{"compound": "hydroxylated monoclinic HfO2(-111) with 2.3×10¹⁴ cm⁻² terminal and 2.3×10¹⁴ cm⁻² bridging OH groups", "system": "reaction O-H* + CoCp2 → O-Co(C5H5)* + CpH (first ligand exchange), periodic surface cell, 1.31 nm²", "method": "r2SCAN+rVV10", "Bader charge on the reacting Co atom in the transition state [e]": 0.90}